{"formula": "amorphous Sc2O3 on monolayer MoSe2", "xc": "r2SCAN with hybrid band edges", "remark": "a learned potential made the glass; this method failed its lab check", "electron barrier [eV]": 2.256, "hole barrier [eV]": 1.722}
{"formula": "Pt on α-Ga2O3(0001)", "xc": "r2SCAN with HSE06 band edges", "remark": "this method failed its lab check", "electron barrier [eV]": 0.88, "hole barrier [eV]": 3.74, "measured": "Pt on Ga2O3 (β): Schottky barrier for electrons 1.01 eV (single crystal, (-201) face, Richardson plot)"}
{"formula": "ZrNi2Si2/CdSe(0001) interface", "xc": "r2SCAN with HSE06 band edges", "remark": "this method failed its lab check", "electron barrier [eV]": -0.46, "hole barrier [eV]": 1.87}
{"formula": "interface between Sn(100) and zircon-structured ScPO4(100)", "xc": "r2SCAN+rVV10 with HSE06 band edges", "electron barrier [eV]": 2.13}
{"formula": "hexagonal Zn(0001)/tetragonal SnO2(110)", "xc": "r2SCAN+rVV10 with HSE06 band edges", "remark": "this method failed a lab check: a barrier's change between two metals on one substrate", "electron barrier [eV]": -0.25, "hole barrier [eV]": 3.10}
{"formula": "ScRe2/Si(111) interface", "xc": "r2SCAN with HSE06 band edges", "remark": "this method failed its lab check", "electron barrier [eV]": 0.30, "hole barrier [eV]": 0.82}
{"formula": "interface between Mo(110) and HfO2(111) (baddeleyite type)", "xc": "r2SCAN+rVV10 with HSE06 band edges", "electron barrier [eV]": 1.51}
{"formula": "cubic FeNi3(110)/cubic NiO(100)", "xc": "r2SCAN+rVV10 with HSE06 band edges", "remark": "this method failed a lab check: a barrier's change between two metals on one substrate", "electron barrier [eV]": 2.35, "hole barrier [eV]": 2.27}
{"formula": "cubic Ti2C(111)/cubic CaF2(111)", "xc": "r2SCAN+rVV10 with HSE06 band edges", "remark": "this method failed a lab check: a barrier's change between two metals on one substrate", "electron barrier [eV]": 1.99, "hole barrier [eV]": 7.50}
{"formula": "NiGe/H-terminated diamond(001) interface", "xc": "r2SCAN with HSE06 band edges", "remark": "this method failed its lab check", "electron barrier [eV]": 4.89, "hole barrier [eV]": 0.40}
{"formula": "interface between Cu(001) and rutile-structured SnO2(110)", "xc": "r2SCAN+rVV10 with HSE06 band edges", "electron barrier [eV]": -0.11, "measured": "Cu on SnO2: Schottky barrier for electrons 0.47 eV (298 K, photoresponse)"}
{"formula": "interface between Ru(0001) and ZrO2(210) (polar orthorhombic hafnia type)", "xc": "r2SCAN+rVV10 with HSE06 band edges", "electron barrier [eV]": 2.35}
{"formula": "amorphous Ti0.7Y0.3O1.85 on AlGaAs2", "xc": "r2SCAN with hybrid band edges", "remark": "a learned potential made the glass; this method failed its lab check", "electron barrier [eV]": 0.202, "hole barrier [eV]": 2.969}
{"formula": "orthorhombic NiGe(101)/cubic CaF2(111)", "xc": "r2SCAN+rVV10 with HSE06 band edges", "remark": "this method failed a lab check: a barrier's change between two metals on one substrate", "electron barrier [eV]": 4.02, "hole barrier [eV]": 5.47}
{"formula": "interface between TiN(001) and In2O3(11−20) (corundum type)", "xc": "r2SCAN+rVV10 with HSE06 band edges", "electron barrier [eV]": -0.68}
{"formula": "interface between K(110) and scheelite-structured LiYF4(101)", "xc": "r2SCAN+rVV10 with HSE06 band edges", "electron barrier [eV]": 1.81}
{"formula": "orthorhombic PtGe2(110)/orthorhombic NiFe2O4(100) [spinel (110)]", "xc": "r2SCAN+rVV10 with HSE06 band edges", "remark": "this method failed a lab check: a barrier's change between two metals on one substrate", "electron barrier [eV]": 0.79, "hole barrier [eV]": 1.72}
{"formula": "hexagonal V2AlC(10-10)/cubic ScPdSb(110)", "xc": "r2SCAN+rVV10 with HSE06 band edges", "remark": "this method failed a lab check: a barrier's change between two metals on one substrate", "electron barrier [eV]": 0.50, "hole barrier [eV]": -0.10}
{"formula": "tetragonal MoO2(101)/cubic GaP(110)", "xc": "r2SCAN+rVV10 with HSE06 band edges", "remark": "this method failed a lab check: a barrier's change between two metals on one substrate", "electron barrier [eV]": 1.04, "hole barrier [eV]": 1.17}
{"formula": "Pnma CoB(210) on Aem2 Bi2TeO5(100)", "xc": "r2SCAN+rVV10 with HSE06 band edges", "remark": "this method failed a lab check: a barrier's change between two metals on one substrate", "electron barrier [eV]": 0.72, "hole barrier [eV]": 2.37}
{"formula": "VAu2 on InGaP2(110)", "xc": "r2SCAN with HSE06 band edges", "remark": "this method failed its lab check", "electron barrier [eV]": 0.89, "hole barrier [eV]": 0.84}
{"formula": "Rh/diamond(110) interface", "xc": "r2SCAN with HSE06 band edges", "remark": "this method failed its lab check", "electron barrier [eV]": 4.18, "hole barrier [eV]": 1.12}
{"formula": "YRh/CdTe(001) interface", "xc": "r2SCAN with HSE06 band edges", "remark": "this method failed its lab check", "electron barrier [eV]": -0.03, "hole barrier [eV]": 1.28}
{"formula": "ScAl3/diamond(110) interface", "xc": "r2SCAN with HSE06 band edges", "remark": "this method failed its lab check", "electron barrier [eV]": 4.42, "hole barrier [eV]": 0.87}